Computed values

Formula, Symmetry, Theory, Bulk modulus B0 [GPa]
PtAg5, "C2/m, no. 12", r2SCAN, 125
Y3HfSb5, "P63/mcm, no. 193", r²SCAN+rVV10, 74
Tb4Pt3Zn, Pm, r2SCAN, 97
Sc5Ru, C2/m, r2SCAN, 67
AsSe2, C2, r²SCAN+rVV10, 18
LuPt3B, "P4mm, no. 99", r2SCAN, 202
Ni3ZnSi2, "P1, no. 1", r2SCAN, 191
Sr2Pt3, R-3m, r2SCAN, 85
SrSbSe3, "P212121, no. 19", r²SCAN+rVV10, 35
ScHf3O, "Pm-3m, no. 221", r2SCAN, 126
HfNi15Sn4, "P4/mmm, no. 123", r2SCAN, 189
B19 WIr, Pmma, PBEsol, 364
PaCr2B6, "Immm, no. 71", r2SCAN, 270
Pb31VSe32, "Pm-3m, no. 221", r²SCAN+rVV10, 55
Rh4Cu, "R-3m, no. 166", r2SCAN, 253
Gd2AsO5, "P4/n, no. 85", r2SCAN, 151